DFT results

1. Si(100)-(2×1), with one H on each dimer atom, Cl atom (in Cl3Si; bonded to Si; one of 3 alike) of the adsorbed product of the step Si-H* + SiCl4 → Si-SiCl3* + HCl, coverage 0.85 per nm²: PBEsol ΔSCF on r²SCAN+rVV10 geometries (remark: its lab check passed, but had no case like this; the product may have lower forms) core-level Cl 2p3/2 binding energy (from the vacuum level of the adsorbate-free surface, calibrated to one measured line) 204.42 eV
2. Ga-substituted wurtzite Al0.75Sc0.25N (16.7% cation-site substitution), (0001) film, biaxial strain ε = 0%, one quasi-random cation arrangement in an Al28Sc12Ga8N48 cell: GGA-PBEsol (remark: not checked against measurements) static permittivity perpendicular to c (at fixed strain) 9.90, static permittivity along c (at fixed strain) 12.75
3. glassy InGaZnO4, Ga atom (bonded to 4 O; 3.51 Å from the defect) at interstitial H (charge +1; as a hydroxyl; nearest metals Ga at 2.5 Å, Zn at 2.5 Å, Zn at 2.5 Å, Zn at 2.6 Å and Ga at 3.0 Å): r²SCAN (remark: not checked against measurements; a learned potential made the glass; without the cell's charged background, about 0.2 eV higher per unit of positive charge; with the core hole its sign may differ) initial-state Ga 1s binding-energy shift (relative to its element's mean in the defect-free film) 0.21 eV, initial-state Ga 1s binding-energy shift (relative to the same atom without the defect) 0.08 eV
4. m-HfO2, carbon–hydrogen complex (C_O–H_i), C1-symmetric defect at the 4-fold O site, q = -1: RPBE at r²SCAN's lattice bond length C-H (at the defect) 1.113 Å
5. polar o-Hf0.5Zr0.5O2 with 6.25% of the cations replaced by Ce, (001) film, +3% biaxial strain, Hf15Zr15Ce2O64 SQS cell, single domain, axis 1 = long axis, axis 3 ∥ P (fluorite reference): r²SCAN (remark: not checked against measurements) piezoelectric constant d33,f of a clamped film (along its normal) -9.48 pm/V
6. polar o-HfO2 with 12.5% of the cations replaced by Sn, fully relaxed, one Hf28Sn4O64 special quasirandom structure (SQS), single-domain, x_1 along the long axis and x_3 along P, with P referenced to fluorite: DFT-LDA (remark: not checked against measurements) elastic constant C44 95 GPa, elastic constant C55 92 GPa, elastic constant C66 137 GPa
7. α-cristobalite SiO2(101) with 4.9 single silanols per nm², V atom (in Cl2OV; bonded to O and 2 Cl, and to O of the surface) of the adsorbed product of the step O-H* + VOCl3 → O-VOCl2* + HCl, coverage 0.61 per nm²: r²SCAN on r²SCAN+rVV10 geometries (remark: the product may have lower forms) Bader charge of V (ground state) 2.07 e
8. amorphous In-Ga-Zn oxide (In:Ga:Zn = 1:3:2), O atom (neighbours Ga at 1.89 Å (which has 4 O), Ga at 2.08 Å (5 O), Zn at 2.09 Å (4 O), Zn at 2.12 Å (5 O)), defect-free, quenched sample 3: r²SCAN ΔSCF (remark: not checked against measurements; a learned potential made the glass) core-level O 1s binding-energy shift (relative to its element's mean in the defect-free film) 0.15 eV
9. bare Mo(110), ordered monolayer of the phosphonic acid C12H27O3P (R-PO(OH)2 → RPO3* + H2, R = dodecyl), 4.09 molecules per nm², 2 per cell: BEEF-vdW on rev-vdW-DF2 geometries (remark: this kind of calculation missed its lab check; such changes were mostly too negative) change in work function on coating -1.37 eV
10. rutile GeO2, oxygen vacancy (V_O), energetically preferred configuration in each charge state: DD-r²SCAN (remark: not checked against measurements) relaxation volume (charge 0) 1.4 Å³, slope of the formation energy with tensile biaxial strain in the (001) plane (charge 0) -124 meV/%, slope of the formation energy with tensile strain under uniaxial stress along [100] (charge 0) -33 meV/%
11. gaseous tetrakis(trifluorophosphine)nickel (Ni(PF3)4), Ni atom (bonded to 4 P), isolated-molecule calculation: PBEsol ΔSCF on r²SCAN+rVV10 geometries (remark: its lab check passed, but lacked some of these elements; less sure for a transition metal in a compound) core-level Ni 2p3/2 binding-energy shift (relative to Ni bonded to 4 C in gaseous Ni(CO)4) 0.06 eV
12. gas-phase dissociation Hf(tBu)(OMe)3 → Hf(tBu)(OMe)2 + OCH3: ωB97M-V//ωB97X-D3(BJ) (remark: not checked against measurements) bond dissociation energy at 0 K 5.39 eV